With B3LYP-D4/C-PCM with no outer waters, we obtain for [Ca(H2SiO4)(H2O)6](aq) (capped octahedral, singlet, ligand bound by 1 O, protonated at O ×2; ligand, in any protonation state: silicate) an O–H bond length of the H with the most positive partial charge of 0.970 Å, a vibrational ZPE of 468.7 kJ/mol and a CN_Ca of 7. With B3LYP-D4/C-PCM with no outer waters, we obtain for the monoanion [WOF4(H2O)]⁻ in water solution (spin doublet, distorted octahedral coordination) an O–H bond length of the H with the most positive partial charge of 0.972 Å, a vibrational ZPE of 91.6 kJ/mol and a CN_W of 6. Calculations on [Mg(C5H7O2)(OH)(H2O)3](aq) (octahedral, singlet, ligand bound by 2 carbonyl O; ligand, in any protonation state: acetylacetonate) with B3LYP-D4/C-PCM with no outer waters yield an O–H bond length of the H with the most positive partial charge of 0.970 Å, a vibrational ZPE of 512.2 kJ/mol and a CN_Mg of 6. With B3LYP-D4/C-PCM with no outer waters, we obtain for [Ir(C2H4NO2)(H2O)4]2+ (solvent: water) (octahedral, singlet, ligand bound by 1 amine N and 1 carboxyl O; ligand, in any protonation state: glycinate) an O–H bond length of the H with the most positive partial charge of 0.975 Å, a vibrational ZPE of 462.3 kJ/mol and a CN_Ir of 6.